Calculated properties

Ca(OH)2 (P-3m1) by HSE → calculated minimum vertical gap between the valence and conduction bands 6.04 eV